CsSr3Pd8Ge2As6 (P4/mmm) was studied in DFT-PBEsol, where its density equals 7.34 g/cc, its E_hull (compound itself excluded from the hull) equals 54 meV atom⁻¹ and its DOS at the Fermi level equals 0.50 per eV per atom.
Within DFT-r2SCAN, Pb3O4 (P42/mbc) is found to have a density of 8.67 g/cc, an E_hull (compound itself excluded from the hull) of -26 meV atom⁻¹ and a cohesive energy of the solid of 4.00 eV per atom. In the lab, it shows a density of 9.05 g/cm³ (powder) and a cohesive energy of 3.3927 eV per atom (tetragonal, 0 K).
Mg2Pd6B (P-62m) was studied in DFT-r2SCAN, where its density equals 9.09 g/cc, its E_hull (compound itself excluded from the hull) equals 180 meV atom⁻¹, its cohesive energy of the solid equals 4.21 eV per atom and its DOS at the Fermi level equals 0.36 per eV per atom.
TaCo8 (P-31m) was studied in DFT-r2SCAN, where its density equals 10.36 g/cc, its E_hull (compound itself excluded from the hull) equals 96 meV atom⁻¹, its cohesive energy of the solid equals 5.00 eV per atom and its DOS at the Fermi level equals 0.78 per eV per atom.
Within HSEsol, Sc8(CN2)3N6 (P-31m) is found to have a density of 3.48 g/cc and an E_hull (compound itself excluded from the hull) of 93 meV atom⁻¹.
Zr7RhCdIn (P4/mmm) was studied in DFT-PBEsol, where its density equals 7.85 g/cc, its E_hull (compound itself excluded from the hull) equals 31 meV atom⁻¹ and its DOS at the Fermi level equals 0.84 per eV per atom.
Within DFT-r2SCAN, Ti2Sn2Nb2N3 (P-3m1) is found to have a density of 6.94 g/cc, a cohesive energy of the solid of 5.86 eV per atom and a DOS at the Fermi level of 0.324 per eV per atom.
Ga2S3 (I4cm) was studied in DFT-r2SCAN, where its density equals 3.21 g/cc, its E_hull (compound itself excluded from the hull) equals 53 meV atom⁻¹ and its cohesive energy of the solid equals 3.67 eV per atom. Experiment gives Ga2S3 (Cc) a density of 3.7 g/cm³ and a cohesive energy of 3.92 eV per atom (heats of formation).